First-principles data

crystal  system  functional  remark  result
Mo(110) (clean surface)  reaction pyridine → C5H4N* + H* (by C-H scission), surface cell area 1.12 nm²  optB88-vdW//r²SCAN+rVV10  r2SCAN+rVV10 missed its lab check on barriers  activation barrier from the adsorbed state 0.78 eV; TS energy relative to separated reactants -1.87 eV
amorphous SiO2 with 4.1 OH per nm²  etch step (*O)3SiF + H2O(g) → (*O)2SiF(OH) + *OH (H2O breaking the Si-O back bond), at a site where one Si atom starts bonded to F at 1.59, O at 1.60, O at 1.63, O at 1.63 Å, 1.45 nm² cell  HSE06-D3(BJ)//r²SCAN+rVV10  r2SCAN+rVV10 missed its lab check on barriers; one patch of a glass that a learned potential made; one site of one small amorphous model; the reference surface relaxed to a lower form; the surface is metastable, as it has a lower form  activation energy from the adsorbed state 1.49 eV; TS energy relative to separated reactants 0.79 eV; transition-state energy relative to the final state, E$_{TS}$ − E$_{FS}$ 1.92 eV